When O2 on TiN(111) with the next N layer replaced by a full layer of O (molecularly adsorbed at 1.08 per nm²) is calculated with vdW-DF2 (remark: an idealized termination; at best metastable, as a reacted form is lower in r2SCAN+rVV10; a bond of the surface opens), the shortest bond from adsorbate O to surface Ti is 1.83 Å.